First-principles data

## bare Ta(110) surface, reaction F* + BF2* → BF3 (ligand's removal by a reducing agent's fragment; following BF3 → BF2* + F*; the grafted B is bonded to three Ta of the surface), A = 1.23 nm² per surface cell
r²SCAN+rVV10 results
TS distance between the B and F atoms that become bonded: 1.57 Å
TS bond length r(B–Ta), shortest of 3 bonds broken in the reaction: 2.58 Å
TS bond length r(B–Ta), longest of 3 bonds broken in the reaction: 4.26 Å
TS bond length r(F–Ta), shortest of 4 bonds broken in the reaction: 2.19 Å
TS bond length r(F–Ta), longest of 4 bonds broken in the reaction: 3.29 Å
νi(TS), lower bound: 57 1/cm